crystal  case  theory  highest Hirshfeld spin density on any one CH group  ρ_spin per CH2 group (Hirshfeld)
gaseous α-terpinene⁺  doublet, cation of: 1-isopropyl-4-methyl-1,3-cyclohexadiene  ωB97X-D3(BJ)  0.13  0.06